Computed values

LaSr2GeN(010) slab (Pnma) by r²SCAN (remark: may be polar) → surface energy γ 0.9 J/m^2
BiRbF4(013) slab (Pnma) by r²SCAN → surface energy γ 0.4 J/m^2
Ga2Te5 (Pnnm), (100) surface by r²SCAN+rVV10 → surface energy γ 0.4 J/m^2
TaNbN2 (P3m1), (01-11) surface by r²SCAN → surface energy γ 2.9 J/m^2
hexagonal YSF(10-11) slab by r²SCAN → surface energy γ 0.8 J/m^2
Sr6PbFe4O10Cl6 (P-4m2), (001) surface by r²SCAN+U → surface energy γ 0.1 J/m^2
ThSb2O7 (Imma), (110) surface by r²SCAN → surface energy γ 1.2 J/m^2
CdRb2GeS4(201) slab (Pca2_1) by r²SCAN+rVV10 → surface energy γ 0.5 J/m^2
Sc2BeS4(210) slab (Fd-3m) by r²SCAN → surface energy γ 0.7 J/m^2
Ca3GeN3 (R-3), (3-2-12) surface by r²SCAN → surface energy γ 0.9 J/m^2
Li2VO3 (C2/m), (131) surface by r²SCAN → surface energy γ 0.7 J/m^2
V2CH(01-11) slab (P-3m1) by r²SCAN → surface energy γ 1.6 J/m^2